| compound | symmetry | functional | remark | result |
|---|---|---|---|---|
| Ir3Ga | Fm-3m | r2SCAN | - | density 18.35 g/cm³; mean distance to the nearest neighbour 2.668 Å; lattice constant a 6.162 Å; mean distance from the Ir site to its 8 nearest neighbours 2.668 Å |
| Cd2SnGeP3As | Pm | OFR2 | doubtful: it includes the strain energy of another functional's geometry | energy of formation -0.1 eV per atom |